DFT results

[r²SCAN+SOC] YZr₂Zn₉ [C2/m, No. 12], substitutional scandium on the zirconium site, site fraction 1/6: DOS near EF (about ±0.4 eV) = 0.614 states/eV per atom
[DFT-LDA] Sr2Zn3InGe4 [P-4m2], Si substituting for Ge (site 3 of 3), 12.5% Si (remark: doubtful: the k-mesh, or the interpolation on it, may be too coarse): DOS near EF (about ±0.4 eV) = 0.199 states/eV per atom
[r²SCAN] BaCuZn₂ [R-3m, No. 166], neutral carbon interstitial, periodic cell with 32 atoms: DOS near EF (about ±0.4 eV) = 0.526 states/eV per atom
[HSE06+D3(BJ)] Nb₃Mo₉S₆As₂Se₁₆ [P31m, No. 157], small pair separation: DOS near EF (about ±0.4 eV) = 0.304 states/eV per atom